Computed values

DD-RSH-CAM predicts that interstitial Pt in γ-InSe (R3m) has a d_min(Pt–Se), q = +1 of 2.60 Å and a d_min(Pt–In), q = 0 of 2.63 Å.